First-principles data

Q: What does r²SCAN+D3(BJ) give for a (110)-oriented CsCl-type cesium bromide surface (slab thickness = 9.0 Å)?
A: The theoretical direct gap E_g,dir is 4.674 eV.
In experiments on bulk CsBr (CsCl type, Pm-3m), the band gap is 7.3 eV (mostly low-temperature values).

Task: estimate the PBE result for a (100)-oriented TiVO4 surface [I-4m2, No. 119] (slab thickness = 5.7 Å).
Answer: mean density of states in a window of roughly ±0.2 eV centred on E_F 0.231 states/eV per atom, spin polarisation of the electronic states near the Fermi level 67.68 % and largest local magnetic moment (spin contribution) 0.668 Bohr magnetons

Task: estimate the PBE result for the (11-20) surface of RuCoAl4 [R-3m] (4.0 Å film).
Answer: work function φ 4.15 eV

Task: estimate the optB88-vdW result for a sheet of WMoSe4 [C2/m, No. 12] (1-layer).
Answer: VBM depth below vacuum 5.46 eV